Simulation summary

| formula | symmetry | functional | result |
|---|---|---|---|
| Y10Si3Sb3 | P-62m | r2SCAN | compression modulus 73 GPa |
| Ba₂Np₂O₇ | Imma, #74 | r2SCAN+U | total spin magnetic moment with spin-orbit coupling 3.80 μB per formula unit |
| BiIn2CrO6 | R3 | r2SCAN+U | nearest-neighbour Cr–O distance 2.01 angstrom; nearest-neighbour In–O distance 2.13 angstrom; nearest-neighbour Bi–O distance 2.28 angstrom |
| La₂Pt₄CuSi₃ | P4̄m2, #115 | r2SCAN | compression modulus 151 GPa |
| Ca₃YPd₄ | P4/mmm, #123 | r2SCAN | Y 4d electron count per atom (filled states) 2.0; occupied Y 4d band center relative to the Fermi level -2.54 eV; Pd 4d electron count per atom (filled states) 9.6; occupied Pd 4d band center relative to the Fermi level -2.91 eV |
| Ni₂CuAl | Fm3̄m, #225 | r2SCAN | DOS at the Fermi level 0.52 per eV per atom |
| Ca₂Hf₃O₈ | C2/m, #12 | HSE06 | computed direct band gap 5.97 eV; computed E_gap with SO coupling 5.82 eV; computed E_g^dir (with SOC) 5.96 eV |
| NiCoSe₄ | P2₁/c, #14 | r2SCAN | Co quadrupolar coupling constant C_Q (absolute value) 20.9 MHz; maximum cobalt nuclear quadrupole resonance (NQR) frequency 4.35 MHz |